Computed values

wurtzite AlN [P63mc], Se on N's site / DD-RSH-CAM (remark: this charge state isn't settled) / r_min(Se–Al), charge state q = -1 2.28 Å / displacement of Se from the lattice site in charge state -1 0.13 Å